Calculated properties

Compound	Space group	Theory	Magnetic moment per atom [Bohr magnetons per atom]
HHfSb	P6̄m2	DFT-r2SCAN	0.00
InNOZn	Pca2₁	DFT-r2SCAN	0.00